Compound; Symmetry; Case; Method; Remark; Result
TaAuAl; P4/nmm; (001) surface plane, film 8.7 angstroms in thickness; TASK; doubtful; electron work function 3.95 eV
CaHfAg2Sb4; P4mm; neutral Sb vacancy (next to 2 Ca, 2 Hf and 6 Sb), 32-atom cell; r2SCAN+D3(BJ)-ATM; -; DOS within ~0.4 eV of EF 0.338 states/eV per atom